First-principles data

We ran DFT (LDA) on SnCaHf₂O₆ in Amm2 and found that its atomic volume is 13.5 Å³/atom.

We ran DFT-PBEsol on MgAl2HfO6 in P4/mmm and found that its atomic volume is 9.4 Å³/atom.

We ran PET-OMat-S (machine-learned potential) on CsHgSbSe3 in Cmc21 and found that its atomic volume is 34.2 Å³/atom.

We ran PBE+U on Li₄Cu₂Mn₃F₁₈ in C2 and found that its atomic volume is 11.7 Å³/atom.